WSi2 in I4/mmm, randomly placed interstitial O atoms, 3.2 per 100 lattice sites; LDA on PBEsol geometries; DOS at EF 0.10 states/(eV atom)
acac loss from adsorbed AlH(acac), giving AlH* + acac*, on Co(0001), acac: acetylacetonate; RPBE//rev-vdW-DF2 (remark: this method puts whole depositions too far uphill); energy of reaction with all species adsorbed separately 2.30 eV